Zn₄SeTe₃ (No. 160) / TASK / hole mass (harmonic mean over directions): 0.289 m_e
SnHgTeSe (No. 8) / GGA-PBEsol / hole mass (harmonic mean over directions): 0.827 m_e
Al₂AsSb (No. 25) / r2SCAN meta-GGA / hole mass (harmonic mean over directions): 0.295 m_e
Cs₂MgC₂O₆ (No. 166) / GGA-PBEsol (remark: doubtful) / hole mass (harmonic mean over directions): 1.855 m_e
CaCd3F4Cl4 (Pm) / r²SCAN+D3(BJ) (remark: doubtful) / hole mass (harmonic mean over directions): 2.150 m_e
AgAlSnS4 (I-4) / r2SCAN meta-GGA / hole mass (harmonic mean over directions): 1.785 m_e
Sc₂CuAgSe₄ (No. 8) / r2SCAN meta-GGA / hole mass (harmonic mean over directions): 0.394 m_e / highest zone-centre vibration of the computed cell: 275.8 cm⁻¹ / energy of mixing from ScCuSe2 and ScAgSe2 in the C2/m structure: 27.81 meV/atom
Lu2B2O4SeS (Cm) / r2SCAN meta-GGA (remark: doubtful) / hole mass (harmonic mean over directions): 0.739 m_e
K₂MgSiTe₄ (No. 82) / WC (remark: doubtful) / hole mass (harmonic mean over directions): 0.821 m_e
Pb2CdSnTe4 (R3m) / OFR2 (remark: doubtful: the gap is so narrow that the bands may be inverted) / hole mass (harmonic mean over directions): 0.246 m_e
NaHgPS₄ (No. 82) / mTASK (remark: doubtful) / hole mass (harmonic mean over directions): 1.946 m_e
Cs₄H₄Se₃S (No. 8) / r²SCAN+D3(BJ)-ATM / hole mass (harmonic mean over directions): 1.172 m_e
MgCd₃SeTeS₂ (No. 38) / r2SCAN meta-GGA / hole mass (harmonic mean over directions): 0.409 m_e / highest zone-centre vibration of the computed cell: 337.4 cm⁻¹ / energy of mixing from MgCd3SeTe3 and MgCd3SeS3 in the Amm2 structure: 28.05 meV/atom
LaAgOSe (No. 129) / r2SCAN meta-GGA / hole mass (harmonic mean over directions): 0.537 m_e
CdPb₃S₃Se (No. 160) / r²SCAN+rVV10 / hole mass (harmonic mean over directions): 0.691 m_e
MgPb₃Ga₄O₁₀ (No. 1) / r2SCAN meta-GGA (remark: doubtful) / hole mass (harmonic mean over directions): 2.298 m_e
Li2ScBiTe4 (P2/m) / optB88-vdW / hole mass (harmonic mean over directions): 0.252 m_e
AlB4N5 (R3m) / GGA-PBEsol / hole mass (harmonic mean over directions): 0.977 m_e
GeBi₄STe₆ (No. 164) / rVV10 / hole mass (harmonic mean over directions): 0.118 m_e / shear modulus (Hill average): 21.35 GPa / Young's modulus (Hill average): 53.45 GPa / elastic constant C11: 74.33 GPa / elastic constant C12: 19.58 GPa
Ag₃SO₄F (No. 215) / DFT-LDA / hole mass (harmonic mean over directions): 1.247 m_e
Li₂O (dilithium oxide) (No. 225), +1.5% uniaxial strain along [111] / GGA-PBEsol / hole mass (harmonic mean over directions): 1.374 m_e / energy relative to the unstrained cell: 0.622 meV/atom / uniaxial stress, positive in tension: 2.078 GPa
Mg₂Zn₃S₄Te (No. 160) / r2SCAN meta-GGA / hole mass (harmonic mean over directions): 0.425 m_e
Pb3SnTe4 (C2/m) / r2SCAN meta-GGA (remark: doubtful) / hole mass (harmonic mean over directions): 0.108 m_e
KGaTe₂ (No. 140) / GGA-PBEsol / hole mass (harmonic mean over directions): 0.555 m_e / shear modulus (Hill average): 12.73 GPa / Young's modulus (Hill average): 31.70 GPa / elastic constant C11: 34.45 GPa / elastic constant C12: 13.74 GPa